Sb2Te3, primary knock-on tellurium atom, tetradymite structure, primary knock-on with 6 Sb bonds, 140 atoms at 0 K, r2SCAN+rVV10 cell, initial momentum along [0.09 0.91 -1 -0.23], 41° from the nearest bonded neighbour, 0.9 Å impact parameter on the Te atom 4.3 Å ahead / r²SCAN molecular dynamics / peak kinetic energy of any non-PKA atom (6.91 eV recoil): 1.0 eV / peak kinetic energy of any non-PKA atom (9.95 eV recoil): 1.6 eV / peak kinetic energy of any non-PKA atom (11.9 eV recoil): 1.9 eV / peak kinetic energy of any non-PKA atom (14.3 eV recoil): 2.2 eV / peak kinetic energy of any non-PKA atom (15.7 eV recoil): 2.8 eV / peak kinetic energy of any non-PKA atom (17.2 eV recoil): 3.6 eV
layered hexagonal phase of GaN containing magnesium at 16.7% and tantalum at 8.33% of the cation sites, constrained to stay flat, stress-free, Ga36Mg8Ta4N48 SQS supercell, one configuration / HSE06 on r²SCAN+rVV10 geometries (remark: this method missed its lab check) / computed band gap E_g (counting any defect levels): 2.33 eV
layered hexagonal phase of Al0.67Sc0.33N containing calcium at 8.33% and hafnium at 8.33% of the cation sites, constrained to stay flat, stress-free, Al24Sc16Hf4Ca4N48 SQS supercell, one configuration / LDA (remark: not checked against measurements) / energy relative to the wurtzite-type (B4) structure: 16.5 meV per formula unit
c-BN, C dopant on a N site neighboring a S dopant on a N site (CN–SN), charge +1, spin 1/2, about Cs symmetry, nucleus: N with 4 B at 1.53 to 1.59 Å, 2.57 Å from the atom with the most spin, mean of 2 alike / r²SCAN on HSE06 geometries (remark: the sign means little, as η is near 1) / quadrupolar coupling constant C_Q for nitrogen-14: 0.49 MHz
Al2Cu (I4/mcm), N interstitial neighboring a Cu vacancy (N_i–V_Cu) / RPBE (remark: not checked against measurements) / formation energy relative to the most stable N site in the extreme Cu-rich limit, where a native defect has zero formation energy: 1.00 eV / formation energy relative to the most stable N site in the extreme Al-rich limit, where a native defect has zero formation energy: 0.25 eV / relative formation energy of N (most stable site = 0) at chemical potentials midway between the two limits: 0.63 eV
C adatom layer on the (100) face of iridium, surface cell area 1.19 nm² / rev-vdW-DF2 (remark: the surface itself rearranges; a forced packing, past saturation) / mean reaction energy per adsorbate for forming the adlayer from CH4(g) and H2(g), at 15.9 nm⁻²: 2.07 eV
oxygen diffusion along the Σ=5 (001) twist boundary of face-centred cubic Cu / r2SCAN (remark: this method missed its lab check) / solute segregation energy from the preferred site in bulk copper (negative for binding): -0.85 eV
threefold-coordinated Si with a dangling bond and three Si neighbours near the interface of SiO2 with Si0.75Ge0.25(001) pseudomorphically strained to Si, 0.8 Å into the Si0.75Ge0.25 from interface 2, total charge 0, reaction: Si• + HCl → Si-Cl + H / r2SCAN (remark: one path at one site in one model; not checked against measurements) / reaction energy ΔE_r with non-interacting reactants and non-interacting products: 1.15 eV